{"compound": "Si(OEt)4 adsorbed on bare rutile TiO2(110)", "system": "coverage 0.87 per nm², reacted: split into SiC6H15O3 (on O and Ti) and C2H5O (on Ti), 1 Si-O bond opened", "method": "RPBE-D3//r2SCAN+rVV10", "remark": "not checked against measurements; depends on the slab's thickness; other products may be lower", "ΔE_ads, reactive, from the gas phase (exothermic < 0) [eV]": -2.51}
{"compound": "diamond-cubic Ge", "space_group": "Fd-3m", "system": "Si on Ge's site, at the measured lattice, charge 0, atom: Ge with 1 Si at 2.41 Å and 3 Ge at 2.45 Å, 2.4 Å from the defect", "method": "HSE06 ΔSCF on r2SCAN geometries", "remark": "such values missed their lab check; one k-point can split like atoms by about 0.3 eV", "change in germanium 2p binding energy from its perfect-crystal value [eV]": 0.00}
{"compound": "dissociative attachment process e + HNCO → H + NCO⁻ in the gas phase", "system": "parent molecule: isocyanic acid", "method": "r2SCAN-D4//ωB97X-D3(BJ)", "remark": "not checked against measurements", "0 K thermochemical threshold energy [eV]": 1.26}
{"compound": "gas-phase dissociation ZnHPh → ZnH + Ph", "method": "PBE0-D3(BJ)//ωB97X-D3(BJ)", "remark": "not checked against measurements", "BDE(0 K) [eV]": 3.36}